{"formula": "a-InGaZnO4 (low density, 5.24 g/cc)", "case": "Zn atom (bonded to 4 O at 1.94 to 2.04 Å), pristine, quenched model 2", "xc": "LAK on r2SCAN geometries", "remark": "such values missed their lab check; a learned potential made the glass; the sign means little, as η is near 1", "⁶⁷Zn quadrupolar coupling constant C_Q [MHz]": -13.6}